DFT results

| Crystal | Space group | Case | Functional | Remark | Maximum zone-center phonon frequency (no LO-TO splitting) [cm-1] |
|---|---|---|---|---|---|
| BaB₂GeO₆ | R-3 | ε_[0001] = -1.5%, uniaxial | r2SCAN+D3(BJ) | without LO-TO splitting | 1247 |
| Ag2CdI4 | I-42m | +2.4% biaxial strain in the (100) plane, other dimensions held | PET-OMat-S (machine-learned potential) | without LO-TO splitting | 128 |
| SAt | P-1 | - | LDA | doubtful: it relaxed to a cell whose proportions differ from the given one's by over 8%; without LO-TO splitting | 437 |
| BaLaCuO4 | I4mm | +3% biaxial strain in the (001) plane, other dimensions held | PBEsol | without LO-TO splitting | 478 |
| NbCo2Cu | Fm-3m | -0.75% biaxial strain in the (001) plane | r2SCAN | without LO-TO splitting | 254 |
| Lu₅N₄ (lutetium nitride) | R-3m | - | rVV10 | without LO-TO splitting | 525 |
| Be₄SO₃ | Amm2 | (001)-plane biaxial strain: -2% | r2SCAN+D3(BJ) | without LO-TO splitting | 944 |
| GaAsSSe3 | P1 | - | optB88-vdW | without LO-TO splitting | 347 |
| Mg3MoAs4 | Pmn21 | - | HSE06 | without LO-TO splitting | 321 |
| AlInO₂ (aluminum indium oxide) | I4mm | [110] axis strained by +2%, remaining dimensions unchanged | PBEsol | without LO-TO splitting | 602 |
| MgBi2HfO6 | R3 | +1.5% shear strain between [11-20] and [0001] | HSE06 | without LO-TO splitting | 703 |
| Al₅N₃PAs | Imm2 | - | PBEsol | without LO-TO splitting | 633 |